First-principles data

| Compound | Space group | Functional | Orbital-resolved DOS at E<sub>F</sub> for Ta 5d (eV⁻¹ per Ta atom) | Orbital-resolved DOS at E<sub>F</sub> for Mn 3d (eV⁻¹ per Mn atom) |
|---|---|---|---|---|
| Mn<sub>7</sub>Ta<sub>6</sub> | R-3m | r2SCAN | 0.76 | 0.70 |